Relaxed structures from a DFT study of Sb substituting for Si at the coincidence interface of Si-terminated NiSi2(111) with Si-terminated 3C-SiC(111)

They can include metastable forms and reference structures, such as a clean host or a free molecule. Learned potentials proposed many of the starting structures, and made any amorphous part.

A slab (C52Ni36SbSi123, net moment 9.8 μB), relaxed in r2SCAN with the first 53 atoms held:
212
Lattice="11.424 0 0 -5.712 9.8935 0 0 0 33.66" pbc="T T F"
Si -5.708 9.89 13.763
Si 3.042 0.821 14.028
Si 6.178 1.5 14.024
Si 9.194 2.215 14.028
Si 0.776 2.957 14.002
Si 3.931 3.791 14.024
Si 7.038 4.592 14.024
Si 4.911 6.846 14.028
Si -3.531 7.741 14.002
Si 2.766 9.078 14.002
Si -1.379 5.365 14.056
Si 1.758 6.009 14.056
Si -0.368 8.403 14.056
C 9.785 0.465 14.499
C 1.231 1.185 14.499
C 6.131 8.232 14.499
C -1.005 3.548 14.603
C 2.133 4.172 14.607
C -3.157 5.958 14.607
C 0.004 6.592 14.64
C 3.144 7.24 14.603
C -2.128 8.987 14.603
C 1.035 9.646 14.607
C 4.431 2.074 14.676
C 7.415 2.792 14.676
C 5.301 5.017 14.676
Si 5.716 3.294 16.214
Si -5.708 9.89 16.165
Si -1.512 3.404 16.433
Si 1.989 3.573 16.428
Si -3.604 6.382 16.428
Si 3.522 6.873 16.433
Si -1.999 9.499 16.433
Si 1.626 9.821 16.428
Si 0.004 6.592 16.542
Ni 3.898 2.085 16.847
Ni 7.672 2.324 16.847
Ni 5.577 5.473 16.847
Ni 0.246 2.234 17.307
Ni -3.891 8.561 17.307
Ni 3.656 8.981 17.307
Ni -1.802 5.4 17.468
Ni 1.938 5.625 17.468
Ni -0.126 8.751 17.468
Si 2.005 0.93 17.752
Si 5.745 1.109 17.826
Si 9.618 1.262 17.752
Si 3.809 4.361 17.826
Si 7.593 4.412 17.826
Si 5.524 7.69 17.752
Si 0.129 4.414 18.026
Si -1.945 7.572 18.026
Si 1.827 7.79 18.026
Sb 4.852 0.264 4.401
Si 3.189 0.729 6.481
Si 6.079 1.444 6.498
Si 9.223 2.276 6.478
Si 0.89 3.047 6.473
Si 7.026 4.559 6.502
Si -1.32 5.336 6.474
Si 1.76 6.088 6.482
Si 4.838 6.838 6.506
Si -3.491 7.613 6.534
Si -0.453 8.472 6.478
Si 2.62 9.129 6.536
Si -5.699 9.882 6.478
Si 3.961 3.785 6.555
C 1.368 1.256 7.004
C 7.44 2.754 7.035
C -0.006 6.637 7.021
C 9.674 0.502 7.069
C -0.878 3.555 7.058
C 2.194 4.314 7.093
C 5.276 5.067 7.109
C -3.071 5.825 7.093
C 3.076 7.347 7.083
C 6.162 8.11 7.078
C 4.394 2.039 7.194
C -2.194 8.861 7.169
C 0.899 9.628 7.188
Si 1.339 1.269 8.947
Si 9.669 0.499 8.973
Si 7.461 2.769 8.981
Si -0.882 3.556 8.962
Si 2.191 4.314 9
Si 5.281 5.07 9.015
Si -3.064 5.83 9
Si -0.002 6.61 8.971
Si 3.074 7.34 8.988
Si 6.165 8.114 8.982
Si -2.188 8.869 9.027
Si 0.893 9.624 9.049
Si 4.393 2.036 9.055
C -0.437 1.783 9.537
C 4.84 0.247 9.645
C 7.919 1.005 9.616
C 2.624 2.544 9.616
C 5.723 3.297 9.633
C 8.786 4.047 9.589
C 0.427 4.83 9.589
C 3.516 5.574 9.613
C 6.607 6.342 9.607
C -1.744 7.098 9.621
C 1.325 7.841 9.624
C 4.396 8.603 9.56
C -3.939 9.395 9.571
Si -0.459 1.777 11.434
Si 4.408 8.595 11.446
Si 4.838 0.254 11.532
Si 7.919 0.992 11.511
Si 2.611 2.546 11.511
Si 5.723 3.296 11.527
Si 8.786 4.048 11.505
Si 0.417 4.82 11.508
Si 3.523 5.573 11.516
Si 6.617 6.353 11.507
Si -1.741 7.113 11.522
Si 1.333 7.834 11.524
Si -3.938 9.411 11.451
C 0 -0.001 11.932
C 3.079 0.792 12.116
C 6.157 1.513 12.133
C 9.208 2.267 12.106
C 0.828 3.036 12.094
C 3.954 3.805 12.127
C 7.044 4.566 12.128
C -1.338 5.336 12.14
C 1.757 6.053 12.144
C 4.864 6.827 12.109
C -3.493 7.658 12.098
C -0.41 8.374 12.15
C 2.673 9.088 12.098
Si 3.837 2.17 19.269
Si 7.633 2.23 19.27
Si 5.684 5.489 19.272
Si 0.054 2.204 19.526
Si -3.818 8.747 19.53
Si 3.784 8.831 19.529
Si -1.874 5.471 19.663
Si 1.921 5.531 19.663
Si -0.028 8.786 19.666
Ni 1.985 1.083 20.193
Ni 5.745 1.161 20.194
Ni 9.503 1.176 20.193
Ni 3.851 4.34 20.185
Ni 7.554 4.39 20.186
Ni 5.663 7.637 20.205
Ni 0.036 4.372 20.381
Ni -1.935 7.676 20.397
Ni 1.913 7.732 20.397
Si 0.005 0.001 20.927
Si 3.842 0.014 21.033
Si 7.631 0.059 21.03
Si 1.954 3.263 21.027
Si 9.496 3.321 21.031
Si 3.809 6.556 21.043
Si 7.565 6.571 21.04
Si 5.716 3.301 21.051
Si 0.005 6.593 21.102
Si 1.95 1.105 22.55
Si 5.729 1.138 22.566
Si 9.504 1.13 22.55
Si 3.844 4.369 22.552
Si 7.585 4.386 22.552
Si 5.706 7.665 22.57
Si 0.016 4.39 22.659
Si -1.906 7.697 22.679
Si 1.916 7.711 22.679
Ni 0.007 0.008 23.247
Ni 3.835 0.018 23.346
Ni 7.623 0.031 23.349
Ni 9.502 3.318 23.347
Ni 1.937 3.292 23.35
Ni 5.718 3.308 23.391
Ni 0.008 6.593 23.4
Ni 3.815 6.561 23.366
Ni 7.603 6.572 23.369
Si 0.003 2.201 24.1
Si -3.796 8.809 24.115
Si 3.81 8.804 24.114
Si 3.836 2.191 24.181
Si 7.603 2.203 24.182
Si -1.909 5.499 24.168
Si 1.911 5.482 24.168
Si 5.711 5.475 24.209
Si 0.014 8.826 24.162
Si 0.005 0 25.66
Si -1.904 3.312 25.718
Si 1.916 3.306 25.719
Si 3.819 6.582 25.739
Si 7.61 6.584 25.739
Si 3.857 0.035 25.787
Si 7.584 0.038 25.787
Si 5.718 3.27 25.808
Si 0.007 6.589 25.753
Ni 0.003 2.192 26.373
Ni 3.766 2.231 26.412
Ni 7.671 2.236 26.414
Ni -1.905 5.5 26.447
Ni 1.913 5.494 26.447
Ni 0.009 8.75 26.386
Ni -3.822 8.793 26.365
Ni 3.834 8.79 26.364
Ni 5.715 5.519 26.475
Si 1.925 1.092 27.109
Si 9.508 1.092 27.11
Si 0.002 4.383 27.101
Si -1.899 7.734 27.123
Si 1.911 7.73 27.122
Si 5.718 7.717 27.103
Si 3.828 4.375 27.175
Si 7.604 4.38 27.176

A slab (C52Ni36SbSi123, net moment 12.8 μB), relaxed in r2SCAN with the first 53 atoms held:
212
Lattice="11.424 0 0 -5.712 9.8935 0 0 0 33.66" pbc="T T F"
Si -5.708 9.89 13.763
Si 3.042 0.821 14.028
Si 6.178 1.5 14.024
Si 9.194 2.215 14.028
Si 0.776 2.957 14.002
Si 3.931 3.791 14.024
Si 7.038 4.592 14.024
Si 4.911 6.846 14.028
Si -3.531 7.741 14.002
Si 2.766 9.078 14.002
Si -1.379 5.365 14.056
Si 1.758 6.009 14.056
Si -0.368 8.403 14.056
C 9.785 0.465 14.499
C 1.231 1.185 14.499
C 6.131 8.232 14.499
C -1.005 3.548 14.603
C 2.133 4.172 14.607
C -3.157 5.958 14.607
C 0.004 6.592 14.64
C 3.144 7.24 14.603
C -2.128 8.987 14.603
C 1.035 9.646 14.607
C 4.431 2.074 14.676
C 7.415 2.792 14.676
C 5.301 5.017 14.676
Si 5.716 3.294 16.214
Si -5.708 9.89 16.165
Si -1.512 3.404 16.433
Si 1.989 3.573 16.428
Si -3.604 6.382 16.428
Si 3.522 6.873 16.433
Si -1.999 9.499 16.433
Si 1.626 9.821 16.428
Si 0.004 6.592 16.542
Ni 3.898 2.085 16.847
Ni 7.672 2.324 16.847
Ni 5.577 5.473 16.847
Ni 0.246 2.234 17.307
Ni -3.891 8.561 17.307
Ni 3.656 8.981 17.307
Ni -1.802 5.4 17.468
Ni 1.938 5.625 17.468
Ni -0.126 8.751 17.468
Si 2.005 0.93 17.752
Si 5.745 1.109 17.826
Si 9.618 1.262 17.752
Si 3.809 4.361 17.826
Si 7.593 4.412 17.826
Si 5.524 7.69 17.752
Si 0.129 4.414 18.026
Si -1.945 7.572 18.026
Si 1.827 7.79 18.026
Si 3.086 0.76 6.503
Si 6.155 1.518 6.519
Si 9.225 2.283 6.503
Si 0.881 3.048 6.498
Si 3.958 3.802 6.519
Si 7.034 4.562 6.519
Si -1.317 5.331 6.5
Si 1.756 6.079 6.5
Si 4.836 6.839 6.503
Si -3.505 7.604 6.499
Si -0.429 8.366 6.5
Si 2.634 9.124 6.499
Si -5.708 9.89 6.495
C 9.666 0.501 7.077
C 1.322 1.269 7.077
C 4.398 2.026 7.109
C 7.472 2.787 7.109
C -0.879 3.556 7.082
C 2.197 4.31 7.101
C 5.277 5.069 7.109
C -3.07 5.833 7.101
C 0.004 6.592 7.097
C 3.074 7.346 7.082
C 6.159 8.112 7.077
C -2.185 8.875 7.082
C 0.883 9.633 7.101
Si 9.664 0.497 8.979
Si 1.319 1.273 8.979
Si 4.395 2.027 9.013
Si 7.473 2.784 9.013
Si -0.883 3.557 8.985
Si 2.193 4.313 9.006
Si 5.278 5.071 9.013
Si -3.065 5.835 9.006
Si 0.004 6.592 9.003
Si 3.075 7.342 8.985
Si 6.164 8.112 8.979
Si -2.182 8.877 8.985
Si 0.883 9.628 9.006
C 4.84 0.248 9.614
C 7.911 1 9.608
C -0.452 1.783 9.561
C 2.631 2.54 9.608
C 5.716 3.294 9.624
C 8.791 4.059 9.614
C 0.432 4.82 9.614
C 3.516 5.575 9.614
C 6.605 6.342 9.608
C -1.746 7.107 9.614
C 1.324 7.85 9.614
C 4.396 8.602 9.561
C -3.933 9.391 9.561
Si -0.465 1.776 11.446
Si 4.409 8.594 11.446
Si -3.933 9.406 11.446
Si 4.838 0.254 11.516
Si 7.914 0.986 11.508
Si 2.618 2.544 11.508
Si 5.716 3.294 11.522
Si 8.787 4.054 11.516
Si 0.42 4.815 11.519
Si 3.522 5.574 11.516
Si 6.615 6.352 11.508
Si -1.744 7.12 11.519
Si 1.334 7.841 11.519
C -5.708 9.89 11.931
C 3.082 0.79 12.11
C 6.154 1.512 12.127
C 9.202 2.266 12.11
C 0.831 3.031 12.098
C 3.953 3.806 12.127
C 7.04 4.565 12.127
C -1.336 5.341 12.144
C 1.757 6.057 12.144
C 4.863 6.827 12.11
C -3.494 7.656 12.098
C -0.41 8.378 12.144
C 2.674 9.089 12.098
Si 3.835 2.167 19.264
Si 7.634 2.227 19.264
Si 5.683 5.487 19.267
Si 0.053 2.202 19.526
Si -3.818 8.745 19.526
Si 3.783 8.829 19.525
Si -1.874 5.47 19.664
Si 1.918 5.529 19.664
Si -0.029 8.783 19.663
Ni 1.986 1.079 20.197
Ni 5.744 1.16 20.192
Ni 9.499 1.173 20.196
Ni 3.852 4.335 20.187
Ni 7.55 4.386 20.186
Ni 5.662 7.633 20.196
Ni 0.035 4.371 20.392
Ni -1.935 7.678 20.398
Ni 1.912 7.734 20.397
Si -5.709 9.891 20.915
Si 3.844 0.013 21.036
Si 7.627 0.058 21.032
Si 1.954 3.26 21.029
Si 9.492 3.317 21.03
Si 3.807 6.556 21.031
Si 7.563 6.569 21.026
Si 5.714 3.296 21.053
Si 0.003 6.594 21.104
Si 1.951 1.102 22.548
Si 9.501 1.127 22.547
Si 3.846 4.364 22.55
Si 7.581 4.383 22.549
Si 5.705 7.661 22.546
Si 5.729 1.138 22.554
Si 0.015 4.388 22.668
Si -1.906 7.697 22.676
Si 1.914 7.71 22.675
Ni 0.006 0.002 23.236
Ni 3.844 0.021 23.364
Ni 7.614 0.034 23.368
Ni 1.94 3.288 23.359
Ni 5.718 3.295 23.416
Ni 9.497 3.313 23.353
Ni 0.008 6.595 23.409
Ni 3.816 6.559 23.353
Ni 7.599 6.571 23.355
Si 0.002 2.192 24.087
Si -3.806 8.8 24.09
Si 3.819 8.795 24.091
Si 3.821 2.196 24.191
Si 7.617 2.208 24.189
Si -1.915 5.5 24.156
Si 1.915 5.482 24.157
Si 5.711 5.488 24.18
Si 0.015 8.808 24.17
Si 0.006 0.001 25.645
Si 1.928 3.299 25.723
Si 9.511 3.305 25.721
Si 3.819 6.578 25.722
Si 7.611 6.581 25.72
Si 3.83 0.017 25.75
Si 7.611 0.021 25.751
Si 5.718 3.297 25.781
Si 0.007 6.598 25.758
Ni 0.005 2.194 26.355
Ni -1.904 5.499 26.431
Ni 1.913 5.492 26.434
Ni -3.814 8.795 26.362
Ni 0.009 8.773 26.437
Ni 3.827 8.792 26.364
Ni 3.79 2.215 26.466
Ni 7.65 2.219 26.465
Ni 5.716 5.506 26.469
Si 1.89 1.092 27.108
Si 9.546 1.092 27.107
Si 0.004 4.382 27.108
Si -1.915 7.702 27.121
Si 1.93 7.697 27.122
Si 5.719 7.713 27.1
Si 3.811 4.402 27.174
Si 7.623 4.407 27.172
Sb 5.721 1.097 27.765
